trigonal TiMo3S7Se [P3m1, no. 156]
functional: GFN1-xTB (tight binding)
remark: doubtful: it relaxed to a cell whose proportions differ from the given one's by over 8%
calculated smallest direct gap: 0.445 eV

monoclinic Na2NiP2O7 [C2/c, no. 15]
functional: PBE+U
largest spin moment on one atom: 1.790 μB

hexagonal GaBi [P63/mmc, no. 194]
functional: PBEsol
remark: doubtful: it includes the strain energy of another functional's geometry
energy relative to the CsCl type structure: 13.98 meV/atom

tetragonal TlGaSSe [P4/mmm, no. 123], at the lattice parameters of TlInSSe
functional: PBE
density of states within about 0.2 eV of the Fermi level: 0.562 states/eV per atom
mean Fermi velocity: 6.348 10⁵ m/s